Computed values

According to DFT-r2SCAN, a neutral Va_Ag center in AgSrGe3 (#107) (25 atoms/cell) has a mean outward displacement of first-shell atoms from the defect site of -0.242 Å and a maximum displacement of a host atom from its unrelaxed position of 0.290 Å. According to DFT-PBEsol, a neutral Va_P center in HfLaP2 (#166) (28 atoms/cell) has an electronic density of states near the Fermi level (within about 0.4 eV) of 0.392 states/eV per atom.